Within r²SCAN+rVV10, monoclinic GaTe [C2/m] is found to have an elastic constant (C46) of 9.0 GPa.